IrCl + Br⁻ channel of DEA to gaseous IrClBr by B2GP-PLYP-D3(BJ)//ωB97X-D3(BJ) (remark: not checked against measurements) => thermodynamic threshold energy at 0 K 0.19 eV
InP (No. 216), thallium on an indium site at an antiphase domain boundary lying on (110), after a lateral shift from the ideal structure, charge state 0 by r²SCAN => thallium Bader net charge at the nearest site to the fault plane 0.29 e, distance between thallium and its closest atom, for Tl on the site nearest the fault plane 2.627 Å, net atomic charge of Tl from Bader analysis, far from the fault 0.56 e, nearest-neighbor distance of Tl far from the fault 2.605 Å, relaxation volume far from the fault 3.3 Å^3
the gas-phase dissociation CF3O → COF2 + F, parent molecule: trifluoromethoxy radical by ωB97M-V//ωB97X-D3(BJ) (remark: not checked against measurements) => bond cleavage energy at 0 K 1.08 eV
bare Mo(110), surface Mo atom (bonded to 10 Mo, and to N of the adsorbate; 0.2 Å above the adsorbate-free surface's top heavy atom; one of 2 alike) beside intact adsorbed Hf(NMe2)4, coverage 0.89 per nm² by r2SCAN on r2SCAN+rVV10 geometries => ground-state Bader charge of Mo 0.14 e, Mo Bader charge (core-hole state, incl. hole charge) -0.32 e
SiCl3F(a) → SiCl2F(a) + Cl(a) on the Si-terminated (10-12) face of NbSi2 by harmonic transition-state theory on r2SCAN+rVV10//rev-vdW-DF2 (remark: the same calculation in rev-vdW-DF2 missed its lab check on barriers) => decadic logarithm of the forward rate coefficient in s⁻¹ at 200 °C 6.1, decadic logarithm of the forward rate coefficient in s⁻¹ at 300 °C 7.2, decadic logarithm of the forward rate coefficient in s⁻¹ at 400 °C 7.9, base-10 logarithm of the per-site reverse rate constant in s⁻¹ at 300 °C and unit coverages -1.6, log10 γ at 300 °C, γ = reaction probability per gas-surface collision -5.9
gas-phase dissociative electron attachment e⁻ + Ir(allyl)2 → Ir(allyl)⁻ + allyl by ωB97M-V//ωB97X-D3(BJ) (remark: not checked against measurements) => thermodynamic threshold energy at 0 K 3.03 eV
gas-phase reaction YCp3(NHMe2) → YCp3 + HNMe2 by PBE0-D3(BJ) => Y-N bond distance to the departing ligand in the reactant complex 2.594 Å, total Wiberg-Mayer bond order to the dissociating ligand 0.32, relaxed stretching force constant of the bond being broken 53 N/m, QTAIM charge of the leaving ligand in the reactant 0.04 e, unrelaxed electronic dissociation energy 105 kJ/mol
amorphous HfO2 with 6.7 OH/nm², reaction Hf(NEtMe)4 → HfC12H32N4(H)* (in which the surface's O-H bond parts, with what it took from the surface in brackets; Hf(NEtMe)4 = tetrakis(ethylmethylamido)hafnium) at a full inhibitor layer of aniline (bound by aniline + OH* → C6H6N* + H2O; 4.2 per nm²), surface cell area 1.19 nm² by r2SCAN+rVV10 (remark: a surface atom is drawn up, over an unknown barrier; an unconfirmed saddle; one patch of a glass that a learned potential made) => d(N–H) of the reacting pair at the TS 1.15 Å, d(O–H) of the reacting pair at the TS 1.44 Å, d(Hf–O) of the reacting pair at the TS 4.69 Å
fluorinated β-Ga2O3(010) with 11.6 F/nm², reaction Ga* + 3 F* + 3 HCOOH(g) → Ga vacancy + Ga(HCOO)3(g) + 3 HF(g) at a top Ga atom (originally bonded to 3 F and 2 O), 1.37 nm² supercell by ωB97M-V//r2SCAN+rVV10 (remark: r2SCAN+rVV10 missed its lab check on which materials etch; the surface is metastable, as it has a lower form) => overall reaction energy, normalized per atom removed 4.25 eV
isolated Si⁰–Hg⁰ atom pair, lowest state found, head-on (180° c.m. scattering), c.m. energies by scalar-relativistic PBE0 (remark: not checked against measurements) => closest-approach distance at 1000 eV 0.582 Å, closest-approach distance at 3000 eV 0.4066 Å
beta-Si3N4 (No. 176), point defect As_Si, total magnetization (μB): 0 for q = -1, 1 for q = -2 by HSE (remark: it has rearranged away from the named sites; one charge is never the lowest (negative U); such values missed their lab check) => Franck–Condon energy E_FC in final charge state -1, from the ground-state geometry of initial charge state -2 1.75 eV, HR factor, q = -1, starting at the q = -2 geometry 34, effective harmonic phonon energy of the q = -1 potential energy curve in the -1/-2 configuration coordinate diagram 48 meV, Franck–Condon energy E_FC in final charge state -2, from the ground-state geometry of initial charge state -1 1.38 eV, HR factor, q = -2, starting at the q = -1 geometry 42, effective harmonic phonon energy of the q = -2 potential energy curve in the -1/-2 configuration coordinate diagram 29 meV
process e⁻ + Sb(OH)2 → Sb(OH)⁻ + OH (DEA, gas phase) by B2GP-PLYP-D3(BJ)//ωB97X-D3(BJ) (remark: not checked against measurements) => thermodynamic threshold energy at 0 K 2.37 eV
amorphous InGaZnO4, O atom (neighbours Ga at 1.80 Å (which has 4 O), Ga at 1.98 Å (5 O), In at 2.15 Å (6 O)), defect-free, melt-quenched sample 6, broadened by 1 eV, energy scale aligned to the experimental peak of ZnO by r2SCAN with a full core hole (remark: such values missed their lab check; a learned potential made the glass) => leading-edge position of the O K-edge XAS at σ_abs = 0.25 Mb 532.17 eV, center of gravity of the O K-edge absorption from 528 to 548 eV 538.66 eV, O K-edge XAS peak position (1st of 4 peaks) 534.1 eV, O K-edge absorption peak energy (2nd of 4 peaks) 537.5 eV, hν at O K-edge XAS peak 3 of 4 540.6 eV, O K-edge XAS peak position (4th of 4 peaks) 543.9 eV
the gas-phase abstraction Ir(MeCp)(cod) + H → Ir(cyclo[C(CH2)CHCHCHCH])(cod) + H2, cod: 1,5-cyclooctadiene by PW6B95-D3(BJ)//ωB97X-D3(BJ) (remark: the same calculation in ωB97M-V missed its lab check on transition metals' reaction enthalpies) => enthalpy change of the reaction at 298 K -55.3 kJ/mol
gaseous VBr, name: vanadium monobromide by r2SCAN-D4//ωB97X-D3(BJ) (remark: not checked against measurements; an electronic state is unsure; not a one-electron transition, so may not be a spectrum's first strong band) => vertical IE 7.51 eV
H-Ge(100) surface (2×1, 1 H on each dimer atom), etch step (*Ge)GeF3 + HF(g) + H2O(g) → *GeH + GeF4(g) + H2O(g) (HF breaking the last Ge-Ge back bond, with H2O as the proton's relay; once the site has reacted with 2 HF), cell area 1.28 nm² by RPBE//r2SCAN+rVV10 (remark: r2SCAN+rVV10 missed its lab check on barriers; may include the relief of strain in an etched pit) => E(TS) − E(adsorbed products) 1.21 eV
interstitial H in amorphous In-Ga oxide (In:Ga = 1:5), 180-atom sample no. 5 by HSE06 (relaxed in HSE06) (remark: a learned potential made the glass; the activation energy is too high, to judge by measurements) => percolation barrier for migration, referenced to the deepest site, charge +1 1.38 eV
gas-phase dissociative ionization e⁻ + InMeI2 → InMeI⁺ + I + 2 e⁻ by PBE0-D3(BJ)//ωB97X-D3(BJ) (remark: not checked against measurements) => thermodynamic threshold energy at 0 K 9.49 eV
the gas-phase reaction BiH2(iBu) → BiH2 + iBu by ωB97M-V//PBE0-D3(BJ) (remark: not checked against measurements) => bond strength as the dissociation enthalpy at T = 298 K 192.3 kJ/mol, free energy change ΔG for the reaction at 298 K, 1 bar 141 kJ/mol, free energy change ΔG for the reaction at 500 K, 1 bar 105 kJ/mol, free energy change ΔG for the reaction at 700 K, 1 bar 69 kJ/mol
clean (10-10)-oriented AlN surface, C atom (in C4H12NSi; bonded to 3 H and Si; one of 2 alike) of reacted SiMe3(NMe2) (split into C4H12NSi (on Al and N) and CH3 (on Al)), surface coverage 1.08 nm⁻² by r2SCAN on r2SCAN+rVV10 geometries (remark: other products may be lower) => ground-state Bader charge of C -0.77 e, C Bader charge (core-hole state, incl. hole charge) -1.44 e, ΔN_Bader of the adsorbate (core-hole state minus ground state, overestimates charge transfer) 0.15
5-layer stack of WS2 in AbA BcB CbC BaB AbA stacking, stacking sequence read from the bottom up, capital letters denote anions by DFT-LDA (remark: not checked against measurements) => ΔV (electrostatic potential averaged over atomic sites, layer 2 − layer 1, counted from the bottom) -67.0 mV, ΔV (electrostatic potential averaged over atomic sites, layer 3 − layer 2, counted from the bottom) -0.9 mV, ΔV (electrostatic potential averaged over atomic sites, layer 4 − layer 3, counted from the bottom) -78.1 mV, ΔV (electrostatic potential averaged over atomic sites, layer 5 − layer 4, counted from the bottom) -13.0 mV
clean Al(111), reaction MoO2Cl2 → MoOCl2* + O* (dissociative adsorption), 1.10 nm² supercell by RPBE//r2SCAN+rVV10 (remark: r2SCAN+rVV10 missed its lab check on barriers; a barrierless path may exist; a higher saddle may lie on the way; a lower path may exist; a structure isn't fully relaxed; other bonds change too; the saddle covers only a later part of the step) => forward barrier from the beginning of the reaction path 0.08 eV
gas-phase ion-pair formation e⁻ + Nb(O)Me3 → Nb(O)Me2⁺ + CH3⁻ + e⁻ by ωB97M-V//ωB97X-D3(BJ) (remark: not checked against measurements) => thermodynamic threshold energy at 0 K 10.41 eV
[In(C2HO4)(H2O)6]²⁺ in aqueous solution, pentagonal bipyramidal, singlet, ligand bound by 1 carboxyl O, protonated at carboxyl O; ligand, in any protonation state: oxalate by ωB97M-V/SMD//B3LYP-D4 with no outer waters => highest occupied MO energy -10.763 eV, LUMO energy (may be a diffuse state) -0.055 eV, implicit solvation energy -1026.7 kJ/mol, electric dipole moment with respect to the center of mass 23.82 D